Calculated properties

PET-MAD-S 1.6+D3(BJ) (machine-learned potential) gives Ne (Im-3m) (+3% isotropic strain within the (001) plane) an E(ε) − E(0) of 0.057 meV/atom and an average in-plane stress (tensile positive) of 0.040 GPa.
PET-OMat-S (machine-learned potential) gives ordered Hf0.75Ti0.25Fe2 (R3m) (-1.5% isotropic strain within the (10-10) plane) an E(ε) − E(0) of 4.395 meV/atom and an average in-plane stress (tensile positive) of -3.462 GPa.